DFT results

HSE06 on r2SCAN+rVV10 geometries predicts that Lu-doped rocksalt Al0.83Sc0.17N with 4.17% of the cation sites substituted (0 GPa, Al38Sc8Lu2N48 quasirandom supercell, single configuration) (remark: this method missed its lab check) has a theoretical bandgap energy (counting any defect levels) of 3.01 eV.